formula; case; method; remark; result
beta-Ga2O3; cobalt atom occupying a gallium lattice site, neutral defects on octahedrally coordinated Ga sites at 1×10²⁰ cm⁻³; HSE06 (partly with r2SCAN force constants) + T-matrix and Boltzmann transport; the same calculation in r2SCAN missed its lab check; "⟨τph-def⁻¹⟩ at 1.5 THz (mass difference only) 0.010 ns⁻¹; ⟨τph-def⁻¹⟩ at 2 THz (mass difference only) 0.038 ns⁻¹; ⟨τph-def⁻¹⟩ at 3 THz (mass difference only) 0.20 ns⁻¹; ⟨τph-def⁻¹⟩ at 4 THz (mass difference only) 1.8 ns⁻¹; ⟨τph-def⁻¹⟩ at 6 THz (mass difference only) 2.9 ns⁻¹"
reactant complex of the gas-phase addition Ta((CH3)3CN)(N(CH3)2)3 + NH3 → Ta((CH3)3CNH)(N(CH3)2)3(NH2); S = 0; ωB97X-D3(BJ); -; "d(H–N) for the bond broken by the reaction 1.01 Å; Mayer bond order of the H–N bond broken in the reaction 0.97; separation of the tantalum and nitrogen atoms between which the reaction forms a bond 2.44 Å; Mayer bond order of the Ta–N bond formed in the reaction 0.32; separation of the hydrogen and nitrogen atoms between which the reaction forms a bond 2.77 Å; Mayer bond order of the H–N bond formed in the reaction 0.00"
gaseous W(HCOO)(OH)Cl2; -; ωB97M-V//ωB97X-D3(BJ); -; ground-state spin degeneracy 2S+1 3
gaseous VO(NH2)2; name: diamidooxovanadium; binary-encounter-Bethe (BEB) theory on Hartree-Fock orbitals with an ωB97M-V threshold; "not checked against measurements; its ionization threshold is unsure; Hartree-Fock's electronic state may differ from DFT's"; "total electron ionization cross section at 70 eV 9.48 Å²; total electron ionization cross section at 100 eV 9.54 Å²; total electron ionization cross section at 200 eV 8.02 Å²; total electron ionization cross section at 500 eV 4.95 Å²; total electron ionization cross section at 1000 eV 3.06 Å²"
silylated SiO2 (α-cristobalite, (101) face) with 2.4 –OSi(CH₃)₃ and 2.4 residual OH per nm²; "C atom (bonded to 2 H, C and Al; C-C 1.53 Å, C-Al 1.97 Å; one of 2 alike) of intact adsorbed AlEt3, coverage 0.61 × 10¹⁴ cm⁻²"; PBEsol ΔSCF on r2SCAN+rVV10 geometries; "its lab check passed, but had no case like this; one of several forms of this termination"; C 1s XPS peak position on a binding-energy scale zeroed at the adsorbate-free surface's vacuum level and calibrated with one measured line 287.62 eV
4H-SiC; chlorine atom occupying a carbon lattice site complexed with oxygen at an interstitial site, 4H polytype, charge -1, Cs symmetry, atom: the defect's O, with 3 Si as neighbours; r2SCAN meta-GGA; further local modes may be missing; "highest single-atom vibrational wavenumber with all other atoms frozen 871 cm^-1; Einstein-oscillator wavenumber ν̃_E for one atom vibrating along its second-stiffest axis in an otherwise rigid lattice 547 cm^-1; lowest vibrational wavenumber from the single-atom partial Hessian (all other atoms frozen) 392 cm^-1"
an O vacancy in amorphous In-Ga-Zn oxide (In:Ga:Zn = 1:1:2); mean over sites, Fermi level at the conduction band minimum, against ½O2; DD-PBE0; "a learned potential made the glass; not checked against measurements"; energy of formation for charge state +2 4.51 eV
gas-phase dissociative ionization e⁻ + Mo(MeCp)(CO) → Mo(CO) + MeCp⁺ + 2 e⁻; -; ωB97M-V//ωB97X-D3(BJ); "not checked against measurements; a ground state's spin is unsure"; 0 K thermochemical limit for the reaction 12.09 eV
adsorbed CH3C(NH)NH2 on Co(0001); -; detailed balance with unit sticking on optB88-vdW//rev-vdW-DF2; the same calculation in rev-vdW-DF2 missed its lab check on binding energies; "log10(kd/s⁻¹) for desorption at 200 °C 3.7; log10(kd/s⁻¹) for desorption at 300 °C 6.3; log10(kd/s⁻¹) for desorption at 400 °C 8.1"
reaction ZrOI2(g) + e⁻ → ZrOI⁺(g) + I(g) + 2e⁻; -; ωB97M-V//ωB97X-D3(BJ); "not checked against measurements; includes a large, rough spin-orbit shift"; 0 K thermochemical limit for the reaction 10.64 eV
gas-phase PH3 elimination from Mo(CO)2(PH3)⁻ yielding Mo(CO)2⁻; -; ωB97M-V//ωB97X-D3(BJ); not checked against measurements; dissociation energy at 0 K 1.48 eV
clean Si0.25Ge0.75(001)-2×1; reaction BH3(g) → BH2* + H* (dissociative adsorption) at the two atoms of one dimer (bare Si and bare Si), 2.51 nm² cell; r2SCAN+rVV10; one random arrangement of the alloy; "ZPE shift of the forward reaction barrier, from the adsorbed state -0.05 eV; ΔZPE of the transition state relative to the separated reactants 0.05 eV; ZPE(adsorbed state before reaction) − ZPE(separated reactants) 0.10 eV; zero-point correction to ΔE_rxn, from the separated reactants to the product 0.07 eV"